Simulation summary

Within HSE06, Cs4KRb3Te4 [P-43m] (remark: doubtful: it includes the strain energy of another functional's geometry) is found to have an energy of mixing from CsRbTe and CsKTe in the F-43m structure of 0.374 meV/atom.
Within vdW-DF2, Cs2KRbTe2 [P-4m2] is found to have an energy of mixing from CsRbTe and CsKTe in the F-43m structure of 0.665 meV/atom.